Calculated properties

Within r2SCAN with HSE06 band edges, crystalline Nb3W on HfSiO4, interfacial oxygen 7 nm⁻² (remark: a learned potential made the glass; doubtful) is found to have a Schottky barrier Φp of 3.986 eV.
a cubic Mo (100)/monoclinic Al2O3 (100) junction was studied in r2SCAN+rVV10 (remark: this method failed a lab check: work of separation), where its interfacial work of separation equals 1.23 J m⁻².